DFT results

With transition-state theory on r²SCAN+rVV10, we obtain for one Kr atom in non-crystalline MgAl2O4 (at one cell's bottleneck, in a ring of 4 Al, 1 Mg and 5 O atoms, centred 1.98 Å from the nearest atom of the undisturbed glass, closest contact Kr to O 2.49 Å) (remark: not checked against measurements; a learned potential made the glass; bonds of the glass change; a lower path may be missing; uncertain by an order of magnitude or more; a real film may be far more permeable) a log10 of the permeability in mol/(m s Pa) (that cell's, dilute gas, 25 °C) of -134.1, a log10 of the permeability in mol/(m s Pa) (that cell's, dilute gas, 200 °C) of -89.8 and a log10 of the permeability in mol/(m s Pa) (that cell's, dilute gas, 400 °C) of -67.4.
With harmonic transition-state theory on r²SCAN+rVV10//rev-vdW-DF2, we obtain for the reaction MoH2(EtCp)2* → MoH2(cyclo[C(CHCH3)CHCHCHCH])(EtCp)* + H* on Mo(110) precovered with 9.1 O per nm² (1.75 nm² cell) (remark: the same calculation in rev-vdW-DF2 missed its lab check on clean surfaces' barriers; may be too fast, as any rise to the separated fragments isn't counted) a log10 of the reaction probability per collision from the gas (300 °C, if the layer doesn't block it) of 0.0.
Calculations on an O atom (bonded to 3 Zn; 2.73 Å from the defect) at an O vacancy with one H 2.6 Å away (charge -1; as H on metal; the missing O was bonded to 1 Ga and 2 Zn; the metals nearest to the vacant site are Zn at 1.4 Å, Zn at 1.5 Å, Zn at 1.8 Å, Ga at 2.5 Å and Zn at 2.9 Å) in amorphous Ga-Zn oxide (Ga:Zn = 1:5) with r2SCAN (remark: such values missed their lab check; a learned potential made the glass; it may ionize in a larger cell; metals trap two of the electrons, and in HSE06 such forms are almost never as stable as charge +1) yield a quadrupole coupling C_Q of ¹⁷O of 5.57 MHz and a field-gradient asymmetry η of 0.44.
Calculations on the reaction CH3CH2OH* → CH3CH2O* + H* on Rh(111) precovered with 1.9 (MeCp) per nm² (1.57 nm² cell) with RPBE//rev-vdW-DF2 (remark: it binds differently on the clean surface; the clean surface's cell may differ in width) yield an energy of the transition state less that on the clean surface, both relative to the gas of 0.00 eV.